We ran rev-vdW-DF2 on S5 Sn1 Te1 V2 (P3m1, #156) (at the lattice parameters of SnMo$_{2}$S$_{5}$Te) and found that its magnetic moment per atom is 0.2 μB/atom.
We ran LDA on BaVCl6 (R-3) and found that its magnetic moment per atom is 0.1 μB/atom.
When Bi1 Fe1 O3 (P4mm, #99) is calculated with TASK, the magnetic moment per atom is 0.0 μB/atom. Measurements on Bi1 Fe1 O3 (perovskite) find a saturation moment per atom of 0.01 μB (in a saturating field, 5 K, weak ferromagnetism of canted antiferromagnet, epitaxial film, SQUID magnetometry).
We ran GGA-PBEsol on CaCuF6 (C2/m) (remark: doubtful: the run may have ended in a false, metastable or unconverged electronic or spin state) and found that its magnetic moment per atom is 0.0 μB/atom.
When Co2GaGe (Fm-3m) is calculated with WC, the magnetic moment per atom is 0.3 μB/atom.
We ran optB86b-vdW on Cr1 Pd12 (Im$\bar{3}$, #204) (remark: not the ground state) and found that its magnetic moment per atom is 0.1 μB/atom.
We ran HSE on Ca1 Mn2 N1 P1 (Cmcm, #63) and found that its magnetic moment per atom is 1.1 μB/atom.
We ran v2-sregTM on Co2 Ir1 Mo2 Pt3 (Pmm2, #25) and found that its magnetic moment per atom is 0.6 μB/atom.
We ran GGA-PBEsol on Ba2 Ir1 O6 Sc1 (I4/mmm, #139) and found that its magnetic moment per atom is 0.0 μB/atom.
When Co1 Ni3 Ru6 (P4mm, #99) (-1.2% (001) biaxial strain) is calculated with SOGGA (remark: doubtful), the magnetic moment per atom is 0.1 μB/atom.
We ran rev-vdW-DF2 on Br2 Ni1 O2 Sr2 (I4/mmm, #139) (FM state) and found that its magnetic moment per atom is 0.1 μB/atom.
We ran r²SCAN on O2 V1 (Cmcm, #63) (+2.25% (001) biaxial strain) and found that its magnetic moment per atom is 0.3 μB/atom.
When As2 Cs1 O7 V1 (C2, #5) (+3% (010) biaxial strain) is calculated with CAM-B3LYP, the magnetic moment per atom is 0.2 μB/atom.
When Ag1 Co1 Cu4 Sn2 (Pmm2, #25) (+2% (010) biaxial strain) is calculated with r²SCAN, the magnetic moment per atom is 0.2 μB/atom.
We ran r²SCAN on MnAl2 (P4/mmm) (on the lattice of MnGa2) and found that its magnetic moment per atom is 0.6 μB/atom.
When 2H-VS$_{2}$ (+2.4% shear, axes [1$\bar{1}$00] and [0001]) is calculated with r2SCAN+rVV10, the magnetic moment per atom is 0.3 μB/atom.